{"formula": "ordered RbO₃I₀.₅Br₀.₅", "sg": "Cm", "case": "at the lattice parameters of Cs₂O₆IBr", "xc": "PBEsol", "mean distance from the Rb site to its 12 nearest neighbours [Å]": 3.304}